Computed values

Rh(111) on MgWO4(010) (wolframite structure) was studied in r²SCAN+rVV10 with HSE06 band edges, where its n-SBH equals 1.02 eV.
ZrGe₂(001)/LaGaO₃(100) was studied in r²SCAN+rVV10 with HSE06 band edges (remark: this method failed a lab check: a barrier's change between two metals on one substrate), where its n-SBH equals 1.98 eV and its p-SBH equals 3.52 eV.
the InGaSb₂(100) [zincblende (110)]/AlInP₂(112) [zincblende (110)] heterojunction was studied in r²SCAN+rVV10 with HSE06 band edges, where its ΔEv (InGaSb₂ relative to AlInP₂) equals 0.73 eV and its ΔEc (InGaSb₂ relative to AlInP₂) equals -1.35 eV.
a vertical SiH/ZrS₃ heterostructure of monolayers was studied in r²SCAN+rVV10 with HSE06 band edges (remark: this method failed a lab check: barrier for holes), where its ΔEv (ZrS₃ relative to SiH) equals -1.081 eV.